rutile (titanium dioxide), Co_Ti, charge +2, spin 3/2, about Cs symmetry, nucleus: Co with 6 O at 1.81 to 1.91 Å, part of the defect, 1.83 Å from the atom with the most spin
functional: HSE06 hybrid DFT
remark: transition-metal guests' couplings missed their lab check; a lower, rearranged state exists; the orbital term is left out, and may be large
isotropic hyperfine coupling constant of ⁵⁹Co: -59.1 MHz
⁵⁹Co anisotropic HFCC T (A_∥ = a_iso + 2T): -15.3 MHz